Computed values

r2SCAN+U and HSE06 predicts that Ba4Mn3O10 [Cmce] has a wavenumber of the most intense infrared band of 351 cm⁻¹, an intensity of the strongest IR band of 2829 km/mol, an infrared intensity sum of 16080 km/mol and a highest LO frequency of the IR-active modes of 752 cm⁻¹. r2SCAN+U and HSE06 gives monoclinic V2MnO6 a wavenumber of the most intense infrared band of 509 cm⁻¹, an intensity of the strongest IR band of 4394 km/mol, an infrared intensity sum of 11848 km/mol and a highest LO frequency of the IR-active modes of 962 cm⁻¹. r²SCAN predicts that Pb2O(CO3) [P212121] has a wavenumber of the most intense infrared band of 1396 cm⁻¹, an intensity of the strongest IR band of 1183 km/mol, an infrared intensity sum of 5220 km/mol and a highest LO frequency of the IR-active modes of 1503 cm⁻¹. r²SCAN predicts that Li2Sn(OH)6 [P21/c] has a wavenumber of the most intense infrared band of 3420 cm⁻¹, an intensity of the strongest IR band of 1800 km/mol, an infrared intensity sum of 10562 km/mol and a highest LO frequency of the IR-active modes of 3633 cm⁻¹. r²SCAN predicts that monazite-type SmPO4 has a wavenumber of the most intense infrared band of 1029 cm⁻¹, an intensity of the strongest IR band of 868 km/mol, an infrared intensity sum of 4503 km/mol and a highest LO frequency of the IR-active modes of 1182 cm⁻¹. r2SCAN+U and HSE06 gives V4CaO10 [Pmm2] a wavenumber of the most intense infrared band of 537 cm⁻¹, an intensity of the strongest IR band of 5143 km/mol, an infrared intensity sum of 16945 km/mol and a highest LO frequency of the IR-active modes of 1096 cm⁻¹. r²SCAN predicts that half-Heusler BiCoHf has a wavenumber of the most intense infrared band of 219 cm⁻¹, an intensity of the strongest IR band of 1356 km/mol, an infrared intensity sum of 1370 km/mol and a highest LO frequency of the IR-active modes of 264 cm⁻¹. r2SCAN+U and HSE06 gives SnMnMg2O6 [R3] a wavenumber of the most intense infrared band of 466 cm⁻¹, an intensity of the strongest IR band of 2134 km/mol, an infrared intensity sum of 8751 km/mol and a highest LO frequency of the IR-active modes of 750 cm⁻¹. r²SCAN gives B6As [R-3m] a wavenumber of the most intense infrared band of 981 cm⁻¹, an intensity of the strongest IR band of 121 km/mol, an infrared intensity sum of 340 km/mol and a highest LO frequency of the IR-active modes of 984 cm⁻¹. r²SCAN gives KCu2NbS4 [Ama2] a wavenumber of the most intense infrared band of 445 cm⁻¹, an intensity of the strongest IR band of 204 km/mol, an infrared intensity sum of 1019 km/mol and a highest LO frequency of the IR-active modes of 459 cm⁻¹. r2SCAN and HSE06 gives Cu2VO7As [Cm] a wavenumber of the most intense infrared band of 736 cm⁻¹, an intensity of the strongest IR band of 1864 km/mol, an infrared intensity sum of 9138 km/mol and a highest LO frequency of the IR-active modes of 1019 cm⁻¹. r2SCAN+U and HSE06 predicts that CuCo2As2O8 [P-1] has a wavenumber of the most intense infrared band of 768 cm⁻¹, an intensity of the strongest IR band of 1239 km/mol, an infrared intensity sum of 6667 km/mol and a highest LO frequency of the IR-active modes of 911 cm⁻¹. r²SCAN gives Ti4Ca4GeSi3O20 [P1] a wavenumber of the most intense infrared band of 85 cm⁻¹, an intensity of the strongest IR band of 3841 km/mol, an infrared intensity sum of 45234 km/mol and a highest LO frequency of the IR-active modes of 1011 cm⁻¹. r²SCAN gives Lu2Si2O7 [C2/m] a wavenumber of the most intense infrared band of 911 cm⁻¹, an intensity of the strongest IR band of 2068 km/mol, an infrared intensity sum of 8929 km/mol and a highest LO frequency of the IR-active modes of 1172 cm⁻¹. r2SCAN+U and HSE06 gives WZrMn2O8 [Cmmm] a wavenumber of the most intense infrared band of 315 cm⁻¹, an intensity of the strongest IR band of 3811 km/mol, an infrared intensity sum of 16025 km/mol and a highest LO frequency of the IR-active modes of 796 cm⁻¹. r2SCAN and HSE06 gives RuLuO4 [P21/c] a wavenumber of the most intense infrared band of 439 cm⁻¹, an intensity of the strongest IR band of 1573 km/mol, an infrared intensity sum of 9824 km/mol and a highest LO frequency of the IR-active modes of 782 cm⁻¹. r²SCAN gives Ga4Ca3O9 [Cmm2] a wavenumber of the most intense infrared band of 324 cm⁻¹, an intensity of the strongest IR band of 546 km/mol, an infrared intensity sum of 8997 km/mol and a highest LO frequency of the IR-active modes of 791 cm⁻¹. r²SCAN predicts that Mo2K3O7Br [P63/mmc] has a wavenumber of the most intense infrared band of 892 cm⁻¹, an intensity of the strongest IR band of 2499 km/mol, an infrared intensity sum of 5639 km/mol and a highest LO frequency of the IR-active modes of 974 cm⁻¹. r2SCAN+rVV10 and r2SCAN gives AuSrBaSb [F-43m] a wavenumber of the most intense infrared band of 109 cm⁻¹, an intensity of the strongest IR band of 873 km/mol, an infrared intensity sum of 903 km/mol and a highest LO frequency of the IR-active modes of 137 cm⁻¹. PBEsol+U predicts that Nd2Ru2O7 [Fd-3m] has a wavenumber of the most intense infrared band of 525 cm⁻¹, an intensity of the strongest IR band of 5516 km/mol, an infrared intensity sum of 11980 km/mol and a highest LO frequency of the IR-active modes of 652 cm⁻¹. r2SCAN+rVV10 and r2SCAN predicts that Cs3LaI6 [P42/m] has a wavenumber of the most intense infrared band of 136 cm⁻¹, an intensity of the strongest IR band of 267 km/mol, an infrared intensity sum of 659 km/mol and a highest LO frequency of the IR-active modes of 156 cm⁻¹. r2SCAN+rVV10 and r2SCAN predicts that Tl2SiS3 [P-1] has a wavenumber of the most intense infrared band of 490 cm⁻¹, an intensity of the strongest IR band of 712 km/mol, an infrared intensity sum of 2261 km/mol and a highest LO frequency of the IR-active modes of 590 cm⁻¹. r2SCAN+rVV10 and r2SCAN predicts that AuRbBr4 [P21/c] has a wavenumber of the most intense infrared band of 246 cm⁻¹, an intensity of the strongest IR band of 46.1 km/mol, an infrared intensity sum of 170 km/mol and a highest LO frequency of the IR-active modes of 251 cm⁻¹. r2SCAN+U and HSE06 gives NiRb2O2 [I4/mmm] a wavenumber of the most intense infrared band of 834 cm⁻¹, an intensity of the strongest IR band of 719 km/mol, an infrared intensity sum of 1179 km/mol and a highest LO frequency of the IR-active modes of 893 cm⁻¹. r2SCAN+rVV10 and r2SCAN gives Rb3SbS3 [P213] a wavenumber of the most intense infrared band of 304 cm⁻¹, an intensity of the strongest IR band of 634 km/mol, an infrared intensity sum of 1211 km/mol and a highest LO frequency of the IR-active modes of 343 cm⁻¹. r²SCAN gives Zn2NCl [Pna21] a wavenumber of the most intense infrared band of 726 cm⁻¹, an intensity of the strongest IR band of 324 km/mol, an infrared intensity sum of 1382 km/mol and a highest LO frequency of the IR-active modes of 765 cm⁻¹. r²SCAN gives PrCuS2 [P21/c] a wavenumber of the most intense infrared band of 188 cm⁻¹, an intensity of the strongest IR band of 368 km/mol, an infrared intensity sum of 1612 km/mol and a highest LO frequency of the IR-active modes of 316 cm⁻¹. r2SCAN+rVV10 and r2SCAN predicts that galena (PbS) [Fm-3m] has a wavenumber of the most intense infrared band of 61 cm⁻¹, an intensity of the strongest IR band of 2100 km/mol, an infrared intensity sum of 2100 km/mol and a highest LO frequency of the IR-active modes of 225 cm⁻¹. As measured, PbS (Fm-3m) has a zone-centre LO phonon of 212 cm⁻¹ (single crystal, 298 K, infrared reflectivity oscillator fit). r²SCAN gives tetragonal double perovskite WZnSr2O6 a wavenumber of the most intense infrared band of 612 cm⁻¹, an intensity of the strongest IR band of 2508 km/mol, an infrared intensity sum of 10242 km/mol and a highest LO frequency of the IR-active modes of 751 cm⁻¹. r²SCAN predicts that CaAu2S4O16 [C2/m] has a wavenumber of the most intense infrared band of 860 cm⁻¹, an intensity of the strongest IR band of 5073 km/mol, an infrared intensity sum of 14724 km/mol and a highest LO frequency of the IR-active modes of 1351 cm⁻¹. r²SCAN predicts that Al7YN8 [Cm] has a wavenumber of the most intense infrared band of 644 cm⁻¹, an intensity of the strongest IR band of 2717 km/mol, an infrared intensity sum of 17637 km/mol and a highest LO frequency of the IR-active modes of 878 cm⁻¹. r²SCAN predicts that Bi7O5F11 [C2] has a wavenumber of the most intense infrared band of 161 cm⁻¹, an intensity of the strongest IR band of 1243 km/mol, an infrared intensity sum of 13458 km/mol and a highest LO frequency of the IR-active modes of 617 cm⁻¹.